Computed values

In4PAs2Sb [Pmm2]; MACE-MPA-0 (machine-learned potential); θD from the mean sound velocity: 210.3 K
ordered Zr0.5Ti0.5O2 [I-4m2]; rigid-ion Morse (force field); θD from the mean sound velocity: 597.3 K
ordered In0.6Ga0.4As [Imm2]; SevenNet-l3i5 (machine-learned potential); θD from the mean sound velocity: 240.9 K
In3PSb2 [Imm2]; DFT-PBEsol (remark: doubtful); θD from the mean sound velocity: 218.7 K
CeZr3O8 [Pm-3m]; SevenNet-l3i5 (machine-learned potential); θD from the mean sound velocity: 548.6 K
AlGaPSb [Pm]; DFT-r2SCAN; θD from the mean sound velocity: 346.8 K
RuIr3 [Pm-3m]; PET-OMAD-S (machine-learned potential); θD from the mean sound velocity: 493.5 K
ScGa3O6 [R-3]; MACE-MPA-0+D3(BJ) (machine-learned potential); θD from the mean sound velocity: 580.9 K